Computed values

crystal; case; functional; mean bond length from Ta to the ligand's phosphoryl O [Å]; mean bond length from Ta to hydroxide [Å]; mean bond length from Ta to water [Å]; number of hydrogen bonds donated to the outer waters; number of hydrogen bonds accepted from the outer waters
uncharged aqueous species [Ta(H2P2O7)(OH)3(H2O)]; "octahedral, singlet, ligand bound by 2 phosphoryl O, protonated at phosphoryl O ×2; ligand, in any protonation state: pyrophosphate"; B3LYP-D4/C-PCM with 12 explicit outer waters; 2.092; 1.896; 2.241; 5; 5
aqueous [Ta(H2PO4)2(OH)3(H2O)]; "octahedral, singlet, ligand bound by 2 phosphoryl O, protonated at phosphoryl O ×4; ligand, in any protonation state: phosphate"; B3LYP-D4/C-PCM with 12 explicit outer waters; 2.057; 1.912; 2.260; 6; 7